According to r²SCAN, YInSc₂N₄ in Pmm2, no. 25 (remark: doubtful: it includes the strain energy of another functional's geometry) has a mixing enthalpy with respect to Pmmn YScN₂ and Pmmn InScN₂ of 7.835 meV/atom.